First-principles data

| crystal | case | method | remark | core-level In 3d binding-energy shift (relative to its element's mean in the defect-free film) [eV] |
|---|---|---|---|---|
| amorphous phase of InGaZnO4 (3 K/ps quench) | In atom (neighbours O at 2.03, 2.09, 2.11, 2.19 and 2.27 Å; nearest metal Zn at 3.07 Å), quenched structure 5, no defects | LAK ΔSCF on r2SCAN geometries | not checked against measurements; a learned potential made the glass | -0.18 |